Task: estimate the rev-vdW-DF2//r2SCAN+rVV10 result for the reaction O-H* + In(NMe2)3 → O-In(NMe2)2* + HNMe2 (first ligand exchange) on α-cristobalite SiO2(101) with 4.9 single silanols per nm² (1.63 nm² cell) (remark: r2SCAN+rVV10 missed its lab check on barriers; no saddle was found; other bonds change too).
Answer: overall barrier Eb (biggest climb from any state to a downstream state, up to and including desorption) 0.92 eV